Simulation summary

* double perovskite CrCa2SbO6: MACE-MPA-0 (machine-learned potential) (remark: without LO-TO splitting) top zone-centre optical mode 718 cm-1
* CuBSSe(010) slab (space group #9), t_film = 3.6 Å: HSE06+BSE exciton binding energy (lowest direct state) 1.331 eV, photon energy of the first optically allowed exciton resonance 1.997 eV
* InLaTl2O4 (space group #10): DFT-HSE06 calculated band gap Eg 1.61 eV
* In3AgAu3Pd2 (space group #189), neutral silver on the indium site, 27-atom supercell, referenced to the pure elements: PET-OMat-S (machine-learned potential) E_f 0.24 eV
* Al3Mn(100) slab (space group #136), t_film = 15.5 Å: DFT-HSE06 (remark: doubtful) work function 3.68 eV
* Sc19SbGe12 (space group #149): DFT-PBEsol density of states within about 0.4 eV of the Fermi energy 0.680 states/eV per atom
* AlPt7 (space group #225), neutral platinum vacancy defect (next to 2 Al and 10 Pt), 32-atom supercell: DFT-r2SCAN density of states within about 0.4 eV of the Fermi energy 0.921 states/eV per atom
* Sn2Co4ScGe4(001) slab (space group #121), t_film = 12.4 Å: DFT-HSE06 work function 4.75 eV
* Pt9FeZr2 (space group #123): DFT-PBEsol (remark: not the ground state) cell length a 3.960 Å, c 11.82 Å
* ordered TaTe0.75S1.25 (space group #6): rev-vdW-DF2 formation enthalpy -0.87 eV atom⁻¹
* Zn3AuCu17Pt3 (space group #5): DFT-r2SCAN density of states within about 0.4 eV of the Fermi energy 0.328 states/eV per atom
* Ga2MgSiAs4(100) slab (space group #121), t_film = 5.8 Å: SCAN (remark: doubtful: it includes the strain energy of another functional's geometry) E_surf 1.01 J m⁻²
* AuBaSbSe3(010) slab (space group #11), t_film = 8.1 Å: rev-vdW-DF2 VBM depth below vacuum 5.10 eV
* KNaZn3O4 (space group Cm), neutral Na-on-Zn antisite (site 2 of 3), 27-atom cell: LC-ωPBE (remark: doubtful) calculated largest Eg near the Fermi energy 5.981 eV, calculated E_LUMO − E_HOMO 5.981 eV
* Au5Hf(110) slab (space group #12), t_film = 14.4 Å: DFT-HSE06 work function 4.94 eV
* Cu3Pt2 (space group #84), gallium at the platinum position, site fraction 1/12: DFT-HSE06 density of states within about 0.4 eV of the Fermi energy 0.298 states/eV per atom
* Nb3Ti3Ge2Si (space group #189): PET-OMAD-S (machine-learned potential) minimum optical phonon frequency ω_min at the Γ point (imaginary modes negative) 137.6 cm-1
* NiPtTi6Si8 (space group #6), neutral platinum on the silicon site (site 4 of 8), 32-atom supercell, referenced to the pure elements: optB86b-vdW (remark: doubtful: it includes the strain energy of another functional's geometry) E_f -0.55 eV
* ordered W0.5Mo0.5S0.5Te1.5 (space group #156), phosphorus at the sulfur position (next to 3 Mo), site fraction 1/6: DFT-HSE06 calculated E_LUMO − E_HOMO 0.000 eV
* ordered IrPt3Ge0.5Si3.5 (space group #6), neutral platinum vacancy defect (site 3 of 6), 32-atom supercell, referenced to the pure elements: DFT-HSE06 (remark: doubtful: it includes the strain energy of another functional's geometry) E_f 2.07 eV
* AgK2Rb3Sb2(11-20) slab (space group #166), t_film = 9.1 Å: DFT-HSE06 VBM depth below vacuum 2.86 eV
* BiSc2O2(101) slab (space group #139), t_film = 10.5 Å: WC (remark: doubtful) density of states within about 0.2 eV of the Fermi energy 0.091 states/eV per atom
* Mo3TaSe7Te (space group #8), neutral selenium vacancy defect (site 3 of 7), 24-atom supercell: rVV10 (remark: doubtful: it relaxed to a cell whose proportions differ from the given one's by over 8%) density of states within about 0.4 eV of the Fermi energy 0.303 states/eV per atom
* In4BiSb3S8 (space group R-3m): DFT-PBEsol volume 24.5 Å³ per atom